Calculated properties

Crystal; Symmetry; Case; Functional; Remark; Result
gas-phase dissociation SiF3(NEt2)⁺ → SiF2(NEt2) + F⁺; -; -; ωB97M-V//ωB97X-D3(BJ); not checked against measurements; dissociation energy (T = 0 K) 15.77 eV
reaction MoH2Cp2(g) + 10 O2(g) → Mo(s) + 10 CO2(g) + 6 H2(g); -; -; rev-vdW-DF2; this method missed its lab check, putting depositions too far uphill; "ΔEel for the reaction -40.46 eV; ΔrG at 200 °C, pi = 1 bar for every gas -43.71 eV; ΔrG at 300 °C, pi = 1 bar for every gas -44.26 eV; ΔrG at 400 °C, pi = 1 bar for every gas -44.83 eV"
CaRh2P2; I4/mmm; r2SCAN structure; LAK + Boltzmann transport with a constant mean free path; "the same calculation in r2SCAN missed its lab check; so anisotropic that a polycrystal's value can lie far from the mean"; "weak-field ordinary Hall coefficient at 295 K with the magnetic field along the a axis 0.767 ×10⁻¹⁰ m³/C; ordinary Hall resistivity per unit field ρH/B at 295 K for weak B along c (negative for electron-like conduction) 3.71 ×10⁻¹⁰ m³/C; directional mean of the ordinary Hall coefficient for ωcτ ≪ 1 at 295 K (RH < 0 for electrons) 1.75 ×10⁻¹⁰ m³/C"
elementary step TaCl5(ads) + H(ads) → TaCl4(ads) + HCl(ads) on the Si-terminated (10-12) surface of TaSi2; -; -; rev-vdW-DF2; this method missed its lab check; transition-state energy relative to the separately adsorbed reactants 1.62 eV
solid C10H32Si6 (SMILES C[SiH]1[Si](C)(C)[Si](C)(C)[SiH](C)[Si](C)(C)[Si]1(C)C); -; 2 formula units per primitive cell of the P21/c molecular crystal; rev-vdW-DF2; -; "mean Si–C bond distance 1.901 angstrom; mean Si-Si bond length 2.353 Å; shortest H···H contact between neighboring molecules 2.22 angstrom; shortest intermolecular C···H distance 2.80 angstrom; shortest intermolecular Si···H distance 3.32 angstrom"
acid dissociation [CoF3(H2O)3] ⇌ [CoF3(OH)(H2O)2]⁻ + H⁺ in water; -; -; ωB97M-V/SMD//B3LYP-D4 with no outer waters and a literature proton hydration energy; "this method missed its lab check; the method's mean absolute error on like measurements is 4.1 log units; a species may have a lower form"; "dissociation constant (pKa, 25 °C) 5.4; standard Gibbs free energy change for the reaction at 25 °C 31.0 kJ/mol"
gas-phase reaction POCl3 + HF → POFCl2 + HCl; -; -; transition-state theory on CCSD(T)//PBE0-D3(BJ); "not checked against measurements; the barrier from the reactants' complex may be much higher"; "log10(k′/s⁻¹), with k′ the pseudo-first-order rate constant at 100 Pa co-reactant and 200 °C -20.0; log10(k′/s⁻¹), with k′ the pseudo-first-order rate constant at 100 Pa co-reactant and 300 °C -15.9; log10(k′/s⁻¹), with k′ the pseudo-first-order rate constant at 100 Pa co-reactant and 400 °C -13.1"
gas-phase dissociative ionization e⁻ + Si(OH)2(OMe)2 → Si(OH)2(OMe)⁺ + OCH3 + 2 e⁻; -; -; B2GP-PLYP-D3(BJ)//ωB97X-D3(BJ); not checked against measurements; minimum energy thermochemically required for the reaction at 0 K 11.71 eV
amorphous In2O3; -; "In atom (bonded to 6 O; 3.89 Å from the defect) at interstitial H (charge -1; as a hydroxyl; nearest metals In at 2.7 Å, In at 2.8 Å, In at 2.9 Å, In at 3.0 Å and In at 3.1 Å)"; HSE06 on r2SCAN geometries; "such values missed their lab check, which had only other elements; a learned potential made the glass; it may ionize in a larger cell; metals trap two of the electrons, and in HSE06 such forms are almost never as stable as charge +1"; ¹¹⁵In C_Q -91 MHz
near-interfacial V_O in an amorphous Al2O3/InGaZnO4 bilayer, both layers amorphous; -; 1.6 Å into the a-InGaZnO4 from interface 2; HISS; "one site in one model; the glass itself may hold the carrier; includes a wider rearrangement of the stack; a lower structure may be missing; the same calculation in HSE06 missed its lab check"; E(+2/0) − EV, with EV of amorphous InGaZnO4 3.37 eV
gaseous SO2Br; -; name: bromodioxosulfur; r2SCAN-D4//ωB97X-D3(BJ); not checked against measurements; "vertical ionisation energy (VIE) 10.73 eV; adiabatic ionization energy (rearranged cation) 10.07 eV; vertical electron affinity 3.09 eV; adiabatic EA 3.96 eV; vertical detachment energy of the anion 4.27 eV"
C14 Laves phase LuRe2; -; relaxed using the r2SCAN functional; r2SCAN + Boltzmann transport with a constant mean free path; "this method missed its lab check; the mean Hall coefficient's sign depends on the scattering that is assumed; the bands' parts of the mean Hall coefficient nearly cancel, so unequal scattering could change even its sign"; "weak-field ordinary Hall coefficient at 295 K with the magnetic field along the a axis -1.58 ×10⁻¹⁰ m³/C; ordinary Hall resistivity per unit field ρH/B at 295 K for weak B along c (negative for electron-like conduction) 1.40 ×10⁻¹⁰ m³/C; directional mean of the ordinary Hall coefficient for ωcτ ≪ 1 at 295 K (RH < 0 for electrons) -0.584 ×10⁻¹⁰ m³/C"
wurtzite ZnO containing 41.7 at.% calcium relative to total cations; -; σ = 0, single SQS configuration, Zn28Ca20O48; DFT-LDA; the same calculation in r2SCAN+rVV10 missed its lab check; "high-frequency dielectric constant perpendicular to the c axis 4.09; electronic contribution-only relative permittivity ε∞,33, 3 ∥ c 4.08"
gas-phase reaction SnF2⁻ → SnF + F⁻; -; -; ωB97M-V//ωB97X-D3(BJ); not checked against measurements; dissociation energy (T = 0 K) 2.94 eV
a 5-atom Nb cluster on monolayer WSe2; -; lowest form found, unreacted with the surface; r2SCAN+rVV10; "this method missed its lab check; the program warned about an electronic state"; "cluster binding energy per atom vs. separated adatoms on the surface (positive = bound) 2.39 eV; reaction energy for cluster(N) → cluster(N−1) + isolated adatom, all adsorbed 3.70 eV; ΔE per atom relative to bulk metal 2.69 eV; average binding energy per atom of the supported cluster, free-atom reference (positive = bound) 4.07 eV; ΔE of fission into supported clusters of size 3 and 2 4.79 eV"
clean anatase TiO2 (101) slab; -; reaction Ti* + NbF5(g) → [1 Nb in Ti's place, with 1 F adsorbed]* + TiF4(g) at a top Ti atom (originally bonded to 5 O), A = 1.55 nm² per surface cell; RPBE//r2SCAN+rVV10; not checked against measurements; energy of reaction for the conversion -0.58 eV
third intermediate in the aqueous cleavage of the Si-N bond of Si(NH2)3-N(SiH3)2 (a cluster model of silicon nitride) by HF with H3PO4; -; "3 further explicit waters, etchant at 1 mol/L, its parts already together, associative path; at this point: adduct"; B3LYP-D4/C-PCM; -; Si–N(leaving group) distance 1.808 angstrom
gaseous CFClBr2; -; name: dibromochlorofluoromethane; ωB97X-D3(BJ); -; "zero point energy (ZPE) 0.284 eV; lowest vibrational frequency in the harmonic approximation 165 1/cm; harmonic wavenumber of the highest-frequency mode 1113 1/cm"
substrate-free HfO2 film 6 cation layers thick, cut parallel to the (100) plane of the non-polar Pbcn crystal; -; 1 O replaced with 1 NH per face per 30 Å² surface unit cell, indices based on a 4.9 × 5.7 × 5.2 Å unit cell; r2SCAN+rVV10; not checked against measurements; "mean OH–cation bond distance for surface OH with 1 cation neighbour 1.97 angstrom; avg. OH Bader charge (at the surface, bound to 1 cation) -0.66 e"
a-InGaZnO (In:Ga:Zn = 2:2:1); -; "O atom (bonded to 1 In, 2 Ga and 1 Zn; to 1 In and 3 Ga without the defect; 2.85 Å from the defect) at interstitial H (charge +1; as a hydroxyl; nearest metals Zn at 2.5 Å, Zn at 2.6 Å, Ga at 2.7 Å, In at 2.7 Å and In at 2.9 Å)"; r2SCAN meta-GGA; "such values missed their lab check; a learned potential made the glass"; "C_Q(¹⁷O) 2.71 MHz; ηQ 0.65"
low-density non-crystalline InGaZnO4 (mass density 4.75 g/cm³); -; O atom (bonded to 3 In and 1 Zn at 2.04 to 2.23 Å), undefected host, quenched structure no. 7; HSE06 on r2SCAN geometries; "such values missed their lab check; a learned potential made the glass"; C_Q(¹⁷O) 2.79 MHz
H3PO4-induced Si–O bond scission of the Si(OH)3-OB(OH)3⁻ anion, a cluster model for borosilicate glass, in water; -; associative pathway, 3 additional explicit waters, etchant concentration 1 mol/L; ωB97M-V/SMD//B3LYP-D4; this method missed its lab check; "overall free-energy barrier ΔG‡ (25 °C, largest climb from the reactants or any earlier minimum) 58.9 kJ/mol; log10 of the reaction rate per bond in 1/s from the Eyring equation at 25 °C with 1 M etchant 2.5; log10 of the bimolecular Eyring rate constant per bond (L mol⁻¹ s⁻¹, 25 °C, dilute limit) 4.4"
Ta-terminated CuAl2-type Ta2Si(101) with a flat, clean surface; -; cut with its top layer 0.34 Å above the next (Si) layer, primitive surface cell; r2SCAN meta-GGA; -; top interlayer relaxation Δd12 (negative = contraction) -123.4 %
the reaction Si3H8* + Cl* → SiH3SiH2SiH2* + HCl* on Si-terminated CoSi2(111); -; -; RPBE//rev-vdW-DF2; "not checked against measurements; an adsorbed state has a lower form, perhaps behind a barrier; a pose with a barely broken bond is lower"; ΔE_rxn (species adsorbed separately) -0.03 eV